At the r2SCAN level, a Zn atom (neighbours O at 1.93, 1.94 and 1.99 Å; H at 1.72 Å; nearest metal Zn at 2.88 Å; 1.72 Å from the defect) at an O vacancy holding two H (charge 0; as two H on metals; the missing O was bonded to 2 In and 2 Zn; nearest metals Zn at 2.1 Å, In at 2.2 Å, Zn at 2.6 Å, In at 3.2 Å and Ga at 3.4 Å) in a-InGaZnO4 (low density, 5.24 g/cc) (remark: not checked against measurements; a learned potential made the glass; includes a lasting rearrangement of the glass; with the core hole its sign may differ) shows an initial-state chemical shift of the Zn 1s binding energy from its mean in the defect-free film of 0.20 eV and an initial-state zinc 1s core-electron binding energy minus that of the same atom without the defect of 0.55 eV.